Calculated properties

HSE06 gives Cs2PbCl2At2 in I4/mmm, tetragonal a unit cell dimension a of 5.757 Å, a cell length c of 19.66 Å, a ρ of 4.913 g/cc, an average nearest-neighbor distance of 3.263 Å and a minimum distance between any two atoms of 2.879 Å.
mBEEF predicts that the (010) surface of Cd2HgSe2Te in Imm2, orthorhombic (slab thickness = 11.1 Å) has an E_vac − E_CBM of 4.62 eV.
mBJ gives Cd4MgZn3O8 in P1, triclinic an electron effective mass m* of 0.31 m_0.
HSE06 predicts that a neutral Ni vacancy (next to 6 Al and 6 Ni) in Ni2CuAl4 in R3m (28-atom cell, from the pure elements) (remark: doubtful: it includes the strain energy of another functional's geometry) has a formation energy E_f of 1.72 eV.
r2SCAN+D3(BJ) predicts that a nanosheet of Sn2SSe3 in Pmn21, orthorhombic (layer count 1) has a cleavage energy of 0.28 J/m².
PBEsol predicts that LaY5As6 in C2/m has a calculated E_gap of 0.00 eV.
r2SCAN+SOC gives BaSr2Mg2In2 in R-3m, rhombohedral an average DOS within approximately ±0.2 eV of the Fermi level of 0.423 states/eV per atom.
HSE03 predicts that Ta2Au in Fmmm, orthorhombic has an average DOS within approximately ±0.4 eV of the Fermi level of 0.562 states/eV per atom.
HSE12 predicts that the (10-10) surface of La2RhAs2 in P63/mmc, hexagonal (slab thickness = 11.0 Å) has a vacuum work function of 3.18 eV.
r²SCAN predicts that Ga3AlNAs3 in Pmm2, orthorhombic has a cell volume per atom of 19.1 Å^3/atom.
r²SCAN predicts that La6In2Sb in P-62m, hexagonal has a formation energy from the elements of -0.64 eV atom⁻¹.
r²SCAN gives indium replacing aluminum (next to 12 Al) in Cu2Al5 in R-3m, rhombohedral (1-in-35 replacement) a ΔE_sub of 0.93 eV.
rev-vdW-DF2 gives Al substituting for Mo in β-MoB2 in R-3m (1 in 8) an average DOS within approximately ±0.4 eV of the Fermi level of 0.236 states/eV per atom.
HSE06 predicts that the (010) surface of Ge6SiC in Cm, monoclinic (slab thickness = 3.8 Å) (remark: doubtful: it includes the strain energy of another functional's geometry) has a surface energy per unit area of 0.69 J/m².
PBEsol predicts that the (100) surface of SrInN in P4/nmm, tetragonal (slab thickness = 5.8 Å) has a surface energy per unit area of 0.96 J/m².
LDA predicts that the (100) surface of TiNb4 in C2/m, monoclinic (slab thickness = 6.7 Å) (remark: doubtful: it includes the strain energy of another functional's geometry) has a surface energy per unit area of 2.68 J/m².